Computed values

Q: What does DFT (PBE) give for cubic InPtV in F-43m, No. 216?
A: The ΔEf is -0.2 eV/atom.

Task: estimate the DFT (r2SCAN) result for tetragonal IrSr2H5 in I4mm, No. 107.
Answer: ΔEf -0.7 eV/atom

Q: What does r2SCAN+rVV10 give for delafossite silver indium oxide in R-3m, No. 166?
A: The ΔEf is -1.3 eV/atom.

Task: estimate the DFT (r2SCAN) result for SrCaTe2O6 in P-1.
Answer: ΔEf -2.1 eV/atom

Q: What does r2SCAN+rVV10 give for Th2Sb3Se in P4mm?
A: The ΔEf is -1.2 eV/atom.

Q: What does HSE06+D3 give for CdIn2Se4 in P3m1?
A: The ΔEf is -0.6 eV/atom.

Task: estimate the r2SCAN+rVV10 result for rhombohedral CsSiBr3 in R-3m, No. 166.
Answer: ΔEf -1.1 eV/atom

Q: What does r2SCAN+rVV10 give for rhombohedral Nb2CuLiO6 in R3, No. 146?
A: The ΔEf is -2.5 eV/atom.

Q: What does DFT (r2SCAN) give for orthorhombic BeZnCaN2 in Fmmm, No. 69?
A: The ΔEf is -0.7 eV/atom.

Q: What does r2SCAN+rVV10 give for monoclinic ZnSr2GeN in P21/m, No. 11?
A: The ΔEf is -0.7 eV/atom.

Task: estimate the r2SCAN+rVV10 result for hexagonal CaLiP in P63/mmc, No. 194.
Answer: ΔEf -1.2 eV/atom

Task: estimate the hybrid DFT (HSE06) result for trigonal BiSrNaF6 in P3, No. 143.
Answer: ΔEf -3.1 eV/atom